monoclinic Ni4GeSi3 (P21/m) by GGA-PBEsol → average distance from the Ni site to its 10 nearest neighbors 2.484 Å